the reaction HF* → F* + H* on Mo(110) by r²SCAN+rVV10//rev-vdW-DF2 (remark: the same calculation in rev-vdW-DF2 missed its lab check) → activation barrier from the adsorbed reactant 0.11 eV, energy of the transition state relative to the gas-phase reactant -0.29 eV
reaction Ru(tmm)* → Ru(CH2C(CH)CH2)* + H* on Ru(0001), tmm: trimethylenemethane by r²SCAN+rVV10//rev-vdW-DF2 (remark: the same calculation in rev-vdW-DF2 missed its lab check) → activation barrier from the adsorbed reactant 0.48 eV
dissociation of adsorbed cyclo[CH(CH3)CH2CH2CH2CH2] into cyclo[C(CH3)CH2CH2CH2CH2]* and H* on Rh(111) by rev-vdW-DF2 (remark: this method missed its lab check) → activation barrier from the adsorbed reactant 0.78 eV, energy of the transition state relative to the gas-phase reactant 0.00 eV